Crystal & Symmetry & Method & Plasma frequency [eV] & Fermi velocity vF (rms) [×10⁵ m/s] & Electrical resistivity times electron MFP [×10⁻¹⁶ Ω m²] & Smallest intraband plasma frequency [eV] & max. plasma freq. [eV] & ρ × λ (best axis) [×10⁻¹⁶ Ω m²] \\
\hline
Ag3SrSb2 & C2/m, No. 12 & r²SCAN+rVV10 & 2.71 & 5.20 & 39.6 & 1.50 & 3.24 & 29.7 \\
RuAmSr2O6 & P21/c, No. 14 & r²SCAN & 0.28 & 0.99 & 684 & 0.22 & 0.31 & 584 \\
NiY7Se5 & Cmcm, No. 63 & r²SCAN & 2.44 & 3.31 & 30.4 & 2.03 & 2.87 & 22.7 \\
Ca3Au8Sb & R3m & r²SCAN & 3.10 & 4.82 & 26.7 & 2.34 & 3.42 & 23.1 \\
Ir3Co3Nb2 & Pmmm, No. 47 & r²SCAN & 3.37 & 3.20 & 15.5 & 2.86 & 4.14 & 9.62 \\
Ca3Zn4Sn2 & C2/m & r²SCAN & 3.44 & 5.85 & 26.4 & 2.66 & 4.01 & 19.9 \\
Ti3CrCu2S8 & R-3m, No. 166 & r²SCAN & 1.77 & 2.47 & 40.9 & 1.13 & 2.01 & 32.0 \\
GaPd2 & Pnma, No. 62 & r²SCAN & 4.73 & 5.56 & 13.3 & 3.48 & 5.47 & 11.1 \\
PuCaTe2 & P-3m1, No. 164 & r²SCAN+rVV10 & 1.15 & 2.45 & 115 & 0.27 & 1.40 & 77.9 \\
RhY2GeSi & C2/m, No. 12 & r²SCAN & 2.81 & 3.88 & 26.2 & 2.38 & 3.35 & 21.2 \\
Y2Au2Pb & P42/mnm & r²SCAN & 3.00 & 5.28 & 31.8 & 2.69 & 3.55 & 21.3 \\
ScHfIr4Si2 & Amm2 & r²SCAN & 3.41 & 3.63 & 16.6 & 2.56 & 4.33 & 11.7 \\
Al2Ni9V & P4/mmm, No. 123 & r²SCAN & 2.35 & 2.12 & 24.7 & 1.96 & 2.53 & 21.8 \\
Zn3AgTi8 & P4/mmm, No. 123 & r²SCAN & 3.06 & 2.71 & 15.6 & 2.41 & 3.34 & 13.2 \\
ScZrRhAu & P4mm & r²SCAN & 4.25 & 3.82 & 11.7 & 3.66 & 4.51 & 9.89 \\
AuRh2Ge4 & R-3m, No. 166 & r²SCAN & 5.79 & 7.38 & 11.2 & 4.76 & 6.24 & 9.75 \\